Al2Cu2Ni, (010) thin film, t_film ≈ 7 Å, surface ∥ parent {001}_tet, Ga replacing the outermost Al; DFT (PBEsol); density of states within about 0.2 eV of the Fermi level: 0.377 states/eV per atom
Mg3S2Se (space group Cc), (010) surface, 18.3 Å film; DFT (r2SCAN); ionization potential: 6.5 eV